DFT results

Compound	System	Method	Remark	Thermochemical threshold energy at 0 K [eV]
the gas-phase ion-pair formation e⁻ + ZrCl3(NCO) → ZrCl2(NCO)⁺ + Cl⁻ + e⁻	-	r²SCAN-D4//ωB97X-D3(BJ)	not checked against measurements	8.96
gas-phase ion-pair formation e⁻ + ZnCl(hfac) → Zn(hfac)⁺ + Cl⁻ + e⁻	hfac: hexafluoroacetylacetonato	ωB97M-V//ωB97X-D3(BJ)	not checked against measurements	8.69